Calculated properties

Q: What does rVV10 give for a two-dimensional (2D) nanosheet of BN (P-6m2) (layer number N = 1)?
A: The E_vac − E_CBM is 1.42 eV.
Experimentally, BN (cubic, F-43m) has an electron affinity of -0.3 eV.

Q: What does DFT (PBE) give for CdZnPbO4 (Pmma)?
A: The cell volume per atom is 14.1 Å3/atom.

Q: What does DFT (PBE) give for Ga incorporated on the Al sublattice in Sc2InAlN4 (C2/m) (substitution level 1/4)?
A: The lattice constant a is 10.37 Å, the unit cell dimension b is 3.189 Å, the lattice constant c is 5.542 Å, the mean dopant-site bond length (CN = 6) is 2.216 Å and the atomic volume change ΔΩ/Ω_0 is 0.730 %.

Task: estimate the DFT-LDA result for Bi substituting for Te (site 3 of 4) in WMoTe4 (P-3m1) (1 in 24) (remark: doubtful: it includes the strain energy of another functional's geometry).
Answer: substitution energy 1.39 eV

Q: What does DFT (PBE) give for a neutral Zr-on-Hf antisite in HfZrO4 (I41/a) (24-atom cell)?
A: The mean outward NN displacement Δr around the defect is 0.015 Å and the maximum displacement of a host atom from its unrelaxed position is 0.016 Å.

Task: estimate the DFT (PBE) result for Pb substituting for Al in ZnAl2O4 (I41/amd) (1 in 8) (remark: doubtful).
Answer: total spin moment m_s of the cell 0.243 Bohr magnetons and max. atomic spin moment m_s 0.062 Bohr magnetons

Task: estimate the DFT (PBE) result for zincblende Si0.5Ge0.5(110) surface (F-43m) (hydrogen-terminated film, 7.9 Å thick).
Answer: ionisation energy 4.54 eV

Q: What does PBE+D3(BJ) give for VTeSe (P3m1)?
A: The lattice constant a is 3.442 Å, the lattice constant c is 6.184 Å, the ρ is 6.740 g/cm3, the nearest-neighbor distance averaged over all atoms is 2.542 Å and the avg. interlayer spacing is 6.184 Å.

Q: What does DFT (r2SCAN) give for cotunnite-type BaH2(100) surface (t_film = 6.6 Å)?
A: The theoretical E_g^dir is 3.257 eV.

Q: What does DFT (PBE) give for In2SbAs (P-4m2)?
A: The lattice constant a is 4.540 Å and the lattice constant c is 6.407 Å.

Task: estimate the HSE06@PBE result for RbKGeF6(11-20) surface (P3m1) (t_film = 8.8 Å).
Answer: ionisation energy 9.84 eV

Task: estimate the HSE06@PBE result for monoclinic In2Ge2O7(110) surface (t_film = 10.6 Å).
Answer: E_vac − E_CBM 5.60 eV